Simulation summary

r2SCAN+rVV10 gives KCu₆S₂ (I4/mmm) a highest Drude plasma frequency along any direction of 3.74 eV and a plasma frequency spread Δω_p (max − min) of 2.85 eV. r2SCAN+rVV10 gives SrHg2 (P6/mmm) a highest Drude plasma frequency along any direction of 4.95 eV and a plasma frequency spread Δω_p (max − min) of 0.54 eV. r2SCAN+rVV10 predicts that Na₂LaPdBi₄ (P4/nmm) has a highest Drude plasma frequency along any direction of 5.78 eV and a plasma frequency spread Δω_p (max − min) of 4.17 eV. r2SCAN+rVV10 gives BiTa₂TeSe₃ (R3m) a highest Drude plasma frequency along any direction of 3.41 eV and a mean in-plane plasma energy ħω_p of 3.41 eV. r2SCAN+rVV10 gives D022 HfAl3 (I4/mmm) a highest Drude plasma frequency along any direction of 5.18 eV and a plasma frequency spread Δω_p (max − min) of 0.41 eV. r2SCAN+rVV10 predicts that CuAg₅Al₂ (P4/mmm) has a highest Drude plasma frequency along any direction of 7.03 eV and a plasma frequency spread Δω_p (max − min) of 0.11 eV. r2SCAN+rVV10 predicts that Lu4PbC2Sb (P-6m2) has a highest Drude plasma frequency along any direction of 5.56 eV and a plasma frequency spread Δω_p (max − min) of 5.05 eV. r2SCAN+rVV10 gives ZrSiTe (P4/nmm) a highest Drude plasma frequency along any direction of 4.07 eV and a plasma frequency spread Δω_p (max − min) of 2.70 eV.